Simulation summary

r²SCAN+rVV10//rev-vdW-DF2 gives the reaction Mo(PhEt)* → Mo* + PhEt* on Mo(110) precovered with 8.0 O per nm² (1.12 nm² cell, PhEt: ethylbenzene) (remark: the same calculation in rev-vdW-DF2 missed its lab check on clean surfaces' barriers; only an estimate, as no saddle converged) an activation barrier relative to the adsorbed reactant of 2.20 eV.
r²SCAN+rVV10//rev-vdW-DF2 gives the dissociation of adsorbed NH into adsorbed H and N on NH-covered Ru(0001) (precoverage 5.9 nm⁻²) (surface cell area 1.02 nm²) (remark: the same calculation in rev-vdW-DF2 missed its lab check on clean surfaces' barriers) an activation barrier relative to the adsorbed reactant of 1.20 eV, an ETS − E(separately adsorbed products) of 1.32 eV and a ΔEa,app (covered − clean), with gas-phase reference states of 0.68 eV.